Computed values

Au5GaZn4 (space group P4/mmm) by r²SCAN -> bare Drude plasma energy 8.10 eV, lowest unscreened intraband plasma energy over electric-field directions 7.87 eV, lowest plasmon energy ħω_pl 11.70 eV, −ε1/ε2 at 633 nm 0.94, solar absorptivity of the opaque material 19 %, luminous transmittance of a 10 nm thick film 20 %